Crystal; Symmetry; System; Functional; Deformation potential constant E1 for electrons [eV]
monoclinic GaGeO2N; C2/m; temperature: 300, bands: hse06, carriers: electrons, doping: 19; strained cells' levels (r2SCAN, without spin-orbit coupling); 9.0
BiSbTe3; R3m; -; strained cells' levels (r2SCAN, without spin-orbit coupling); 4.1
cubic ZnIr2Se4; Fd-3m; temperature: 600, bands: hse06, carriers: electrons, doping: 19; strained cells' levels (r2SCAN, without spin-orbit coupling); 3.5
PdS2; P21/c; temperature: 600, bands: hse06, carriers: electrons, doping: 19; strained cells' levels (r2SCAN, without spin-orbit coupling); 3.1
2H-barium nickelate; -; temperature: 600, bands: hse06, carriers: electrons, doping: 19; strained cells' levels (r2SCAN, without spin-orbit coupling); 1.5
rhombohedral Cu3ScSe3; R-3; temperature: 300, bands: hse06, carriers: electrons, doping: 19; strained cells' levels (r2SCAN, without spin-orbit coupling); 1.8
rhombohedral Au3AsS3; R3c; temperature: 600, bands: hse06, carriers: electrons, doping: 19; strained cells' levels (r2SCAN, without spin-orbit coupling); 0.7
trigonal Tl3ScSi2Te6; P-31c; temperature: 600, bands: hse06, carriers: electrons, doping: 19; strained cells' levels (r2SCAN, without spin-orbit coupling); 0.7
Li5BaYCdBi2Sb2; P3m1; temperature: 600, bands: hse06, carriers: electrons, doping: 19; strained cells' levels (r2SCAN, without spin-orbit coupling); 2.5
rhombohedral BiInSe3; R3m; -; strained cells' levels (r2SCAN, without spin-orbit coupling); 1.3
Sr3LuBi3; P213; temperature: 600, bands: hse06, carriers: electrons, doping: 19; strained cells' levels (r2SCAN, without spin-orbit coupling); 1.4
half-Heusler titanium nickel tin; -; -; strained cells' levels (r2SCAN, without spin-orbit coupling); 0.5
orthorhombic Ga3Te2Se; Cmcm; temperature: 900, bands: hse06, carriers: electrons, doping: 19; strained cells' levels (r2SCAN, without spin-orbit coupling); 2.5
orthorhombic NaAlAs4; Pnma; temperature: 600, bands: hse06, carriers: electrons, doping: 19; strained cells' levels (r2SCAN, without spin-orbit coupling); 4.4
HgSe3; C2; temperature: 600, bands: hse06, carriers: electrons, doping: 19; strained cells' levels (r2SCAN, without spin-orbit coupling); 1.0
SrLa2C6; P21; -; strained cells' levels (r2SCAN, without spin-orbit coupling); 2.2
orthorhombic CuAsTeSe; Pnma; temperature: 600, bands: hse06, carriers: electrons, doping: 19; strained cells' levels (r2SCAN, without spin-orbit coupling); 3.8
cubic Y4C3; I-43d; -; strained cells' levels (r2SCAN, without spin-orbit coupling); 3.8
monoclinic Tl2Ni2O7; C2; -; strained cells' levels (r2SCAN, without spin-orbit coupling); 3.4
rhombohedral LaCo4Sn3Sb9; R3; -; strained cells' levels (r2SCAN, without spin-orbit coupling); 1.6
hexagonal Hg3Zn4Se7; P6_3; temperature: 900, bands: hse06, carriers: electrons, doping: 19; strained cells' levels (r2SCAN, without spin-orbit coupling); 5.3
trigonal Sn2GeTe3; P3m1; temperature: 600, bands: hse06, carriers: electrons, doping: 19; strained cells' levels (r2SCAN, without spin-orbit coupling); 3.0
tetragonal BaLa2ZnS5; I4/mcm; -; strained cells' levels (r2SCAN, without spin-orbit coupling); 2.4
tetragonal Ag2CdSnTe4; I-4; temperature: 600, bands: hse06, carriers: electrons, doping: 19; strained cells' levels (r2SCAN, without spin-orbit coupling); 4.5